Pt2Sb3 (space group P63/mmc) was studied in GGA-PBE (remark: doubtful), where its density of states within about 0.2 eV of the Fermi level equals 0.589 states/eV per atom.